Calculated properties

According to r²SCAN+rVV10, a molybdenum dopant on a tungsten site (Mo_W) in WTeO6 [R-3] (+1% biaxial strain in the (0001) plane (indexed on the ordered cell), 1 in 4) (remark: doubtful: it includes the strain energy of another functional's geometry) has a substitutional energy of 1.06 eV.

According to LDA, the (11-20) surface of SnCdTe2 [R-3m] (4.3 Å film) has a surface energy of 0.29 J/m2.

At the PBE+D3(BJ) level, a bismuth dopant on a tellurium site (Bi_Te) in ReMoS3Te [P3m1] (1/4 substitution) shows a substitutional energy of 0.12 eV.

According to GGA-PBE, a neutral germanium-site vacancy (V_Ge) (4-fold site) in SnSi4C3Ge2 [P3m1] (30 atoms per supercell) has a DOS near E_F (about ±0.4 eV) of 0.158 states/eV per atom.